First-principles data

Task: estimate the r²SCAN with half a core hole result for an O atom (neighbours Ga at 1.84 Å (which has 4 O), Ga at 1.87 Å (4 O), Zn at 1.97 Å (4 O)) in a-InGaZnO4 (cooling rate 3 K/ps) (defect-free, melt-quenched sample 4, broadened by 1 eV, energy scale aligned to the experimental peak of ZnO) (remark: not checked against measurements; a learned potential made the glass).
Answer: σ_peak (O K-edge absorption, 1st of 2 peaks) 1.19 Mb and oxygen K-edge photoabsorption cross section at peak 2 of 2 0.65 Mb